Computed values

WMoN2 (P3m1), +3% biaxial strain in the (10-10) plane | DFT-LDA | energy relative to the unstrained cell 31.82 meV/atom | mean in-plane stress, positive in tension 14.68 GPa
monoclinic ZrGeSi4N8 (#6), (001)-plane biaxial strain: -2.4% | MACE-MPA-0 (machine-learned potential) | energy relative to the unstrained cell 13.33 meV/atom | mean in-plane stress, positive in tension -7.747 GPa
cubic CaB6 (#221), -1.5% axial strain in the [001] direction | DFT (PBE) | energy relative to the unstrained cell 3.266 meV/atom | uniaxial stress, positive in tension -6.680 GPa
Ag2In (Cm), +2.4% biaxial strain in the (001) plane, other dimensions held | MACE-MPA-0 (machine-learned potential) | energy relative to the unstrained cell 8.646 meV/atom | mean in-plane stress, positive in tension 2.721 GPa
orthorhombic Cu3Co7 (#38), -2% axial strain in the [010] direction | PET-OMat-S (machine-learned potential) | energy relative to the unstrained cell 3.392 meV/atom | uniaxial stress, positive in tension -5.069 GPa
rhombohedral GeSb2Te4 (#160), (0001)-plane biaxial strain: -3% | rev-vdW-DF2 | energy relative to the unstrained cell 13.47 meV/atom | mean in-plane stress, positive in tension -2.153 GPa
trigonal Zn3MgO4 (#156), (11-20)-plane biaxial strain: +1% | rigid-ion Morse (force field) | energy relative to the unstrained cell 1.110 meV/atom | mean in-plane stress, positive in tension 1.562 GPa
hcp Co (P63/mmc), +1% uniaxial strain along [0001] | MACE-MPA-0 (machine-learned potential) | energy relative to the unstrained cell 1.153 meV/atom | uniaxial stress, positive in tension 3.404 GPa
monoclinic NiFeSi2 (#4), under biaxial strain of -4.5% in the (001) plane, other dimensions fixed | MACE-MPA-0 (machine-learned potential) | energy relative to the unstrained cell 94.10 meV/atom | mean in-plane stress, positive in tension -36.61 GPa
monoclinic Sn6Cu5Pt (#12), (001)-plane biaxial strain: +2% | MACE-MPA-0 (machine-learned potential) | energy relative to the unstrained cell 5.242 meV/atom | mean in-plane stress, positive in tension 2.070 GPa
rhombohedral Co4GeSi3 (#146), under biaxial strain of +3% in the (10-10) plane, other dimensions fixed | DFT (PBEsol) | energy relative to the unstrained cell 29.36 meV/atom | mean in-plane stress, positive in tension 13.29 GPa
zinc-blende GaAs (#216), (001)-plane biaxial strain: -2% | MACE-MPA-0 (machine-learned potential) | energy relative to the unstrained cell 5.347 meV/atom | mean in-plane stress, positive in tension -1.839 GPa
cubic Li3Sb (#225), (111)-plane biaxial strain: +1.2% | MACE-MPA-0 (machine-learned potential) | energy relative to the unstrained cell 1.548 meV/atom | mean in-plane stress, positive in tension 1.147 GPa
orthorhombic ZnHg2CdTe4 (#25), +1.2% axial strain in the [001] direction | Stillinger-Weber (force field) | energy relative to the unstrained cell 0.530 meV/atom | uniaxial stress, positive in tension 0.438 GPa
tetragonal Al4CoRh2Ru (#99), under biaxial strain of -2.25% in the (001) plane, other dimensions fixed | MACE-MPA-0 (machine-learned potential) | energy relative to the unstrained cell 20.74 meV/atom | mean in-plane stress, positive in tension -11.98 GPa
orthorhombic CoRu7 (#38), -0.5% axial strain in the [001] direction | PET-OMat-S (machine-learned potential) | energy relative to the unstrained cell 0.407 meV/atom | uniaxial stress, positive in tension -2.042 GPa
monoclinic Sn2CuAg5 (#6), -3% axial strain in the [100] direction | SevenNet-0 (machine-learned potential) | energy relative to the unstrained cell 1.803 meV/atom | uniaxial stress, positive in tension -1.084 GPa
Mn2Ti Laves phase, (0001)-plane biaxial strain: -1% | PET-OMat-S (machine-learned potential) | energy relative to the unstrained cell 2.358 meV/atom | mean in-plane stress, positive in tension -3.077 GPa
monoclinic GeSi4 (#8), under biaxial strain of +1% in the (100) plane, other dimensions fixed | GFN1-xTB (tight binding) | energy relative to the unstrained cell 2.622 meV/atom | mean in-plane stress, positive in tension 1.827 GPa
CoCl2, two-dimensional structure, under an in-plane biaxial strain of +2.4% | MACE-MPA-0 (machine-learned potential) | energy relative to the unstrained cell 7.055 meV/atom | mean in-plane stress, positive in tension 1.269 N/m
PtSeS (P3m1), +1.5% biaxial strain in the (0001) plane | r2SCAN+D3(BJ) | energy relative to the unstrained cell 5.293 meV/atom | mean in-plane stress, positive in tension 2.830 GPa | density of states within about 0.2 eV of the Fermi level 0.066 states/eV per atom
baddeleyite-type TiO2 (P21/c), +1% biaxial strain in the (100) plane | rSCAN (remark: doubtful: it includes the strain energy of another functional's geometry) | energy relative to the unstrained cell 0.831 meV/atom
orthorhombic SnIn3 (#65), (010)-plane biaxial strain: +1.5% | PET-OMAD-S (machine-learned potential) (remark: doubtful: it relaxed to a cell whose proportions differ from the given one's by over 8%) | energy relative to the unstrained cell 0.227 meV/atom | mean in-plane stress, positive in tension 0.097 GPa
In3GaPAs3 (Pmm2), +1.5% uniaxial strain along [100] | DFT (PBEsol) | energy relative to the unstrained cell 1.238 meV/atom | uniaxial stress, positive in tension 1.095 GPa